DFT results

According to hybrid DFT (HSE06), orthorhombic Ca3BaS4 (Cmmm) (ordered P-1 structure) has a ΔE relative to the Cmmm configuration of 0.908 meV/atom.

According to BEEF-vdW, rhombohedral ZnLaPS (R-3m) has a bulk modulus of 57 GPa.

At the DFT (PBEsol) level, orthorhombic PdNb3Ta2 (Cmmm) shows a mean atomic volume of 17 Å^3/atom.

According to mBEEF, SrY2Cl8 (P4/mmm) has a calculated E_g^dir of 4.000 eV.

According to DFT (PBEsol), tetragonal Bi2LaO4Cl (P4/mmm) has an enthalpy of formation of -2.1 eV per atom.

According to MS2, orthorhombic Ir5Ni (Cmmm) ((001) plane strained biaxially by +2%) has a DOS within ~0.2 eV of E_F of 1.246 states/eV per atom.

According to SCAN0, Mg4HgS2Te3 (Cm) (on the lattice of Cd4HgS2Te3) has a calculated band gap of 2.7 eV.

According to r2SCAN+D3(BJ), triclinic C6H6In2Cl2Se4 (P-1) (pressure: 1 GPa) has a mean atomic volume of 17 Å^3/atom.

According to r2SCAN-L, monoclinic Au2Pd6Re (C2/m) ((010) plane strained biaxially by +1%) has a DOS within ~0.2 eV of E_F of 1.167 states/eV per atom.

At the hybrid DFT (HSE06) level, tetragonal Ti3NP (I4/mcm) (remark: doubtful: it includes the strain energy of another functional's geometry) shows an enthalpy of formation of -1.3 eV per atom.

According to DFT (PBEsol), tetragonal MgPdLa2Sb2O2 (P-4m2) has an enthalpy of formation of -1.9 eV per atom.

According to DFT (r2SCAN), CaY2Pt3 (P4/mmm) has a D_calc of 10.48 g/cm^3, an average nearest-neighbour interatomic distance of 2.974 Å, a unit-cell parameter a of 3.479 Å, a cell length c of 10.52 Å and a ⟨d⟩ from the Y site to its 8 NNs of 2.976 Å.

At the DFT (PBEsol) level, tetragonal In8P7Sb (P-4m2) shows a minimum optical phonon frequency ω_min at the Γ point (imaginary modes negative) of 49.00 cm⁻¹.

At the HSE12s+SOC level, GaCdBi2 (Fm-3m) shows a minimum optical phonon frequency ω_min at the Γ point (imaginary modes negative) of 58.35 cm⁻¹.

At the DD-PBE0+SOC level, tetragonal Zr3HfO8 (P422) shows a calculated E_g^dir of 5.806 eV and a median energy of optical transitions of 10.31 eV.

At the DFT (PBEsol) level, monoclinic ZnAgSbSe2 (P21/m) shows a D_calc of 6.141 g/cm^3, an average nearest-neighbour interatomic distance of 2.553 Å, a unit-cell parameter a of 5.917 Å, a unit cell dimension b of 5.322 Å, a cell length c of 8.304 Å and a conventional-cell β of 110.5 degrees.

According to DFT (r2SCAN), CdGeTeO6 (P312) has a calculated band gap of 2.7 eV.

At the vdW-DF3-opt1 level, orthorhombic Ag3Au4 (Immm) shows a DOS within ~0.2 eV of E_F of 0.244 states/eV per atom.

According to DFT (r2SCAN), hexagonal GaNiCr4C2 (P-6m2) has a unit-cell parameter a of 2.825 Å, a cell length c of 12.24 Å, a D_calc of 7.076 g/cm^3, an average nearest-neighbour interatomic distance of 2.103 Å, a minimum first-shell distance around Ni of 2.530 Å and a longest Ni bond length in the first coordination shell of 2.825 Å.

At the DFT-LDA level, hexagonal ZnMgGe (P63/mmc) shows an enthalpy of formation of -0.1 eV per atom.

At the BEEF-vdW level, Co3NiGe4 (Pm) (remark: doubtful: it includes the strain energy of another functional's geometry) shows an enthalpy of formation of -0.2 eV per atom.

At the LMBJ level, monoclinic Na2BaGeSSe3 (Cm) ((001) plane strained biaxially by +2%) shows an effective mass of electrons of 0.64 m_e.

According to DFT-LDA, monoclinic Ga2Ti7O6 (C2/m) (remark: doubtful: it includes the strain energy of another functional's geometry) has an enthalpy of formation of -2.6 eV per atom.

According to evGW0@PBEsol, orthorhombic SnLi8GeO8 (Amm2) has a calculated E_g^dir of 6.100 eV.